Calculated properties

formula & space group & system & functional & result \\
\hline
tetragonal Mg6IrZn & I4/mmm & Sn(Zn), 1-in-9 replacement & DFT (PBEsol) & DOS within ~0.4 eV of E_F 0.327 states/eV per atom \\
(001)-oriented cubic cesium borohydride surface & F-43m & 10.8 Å thin film & r2SCAN+D3(BJ) & E_vac − E_CBM 0.71 eV \\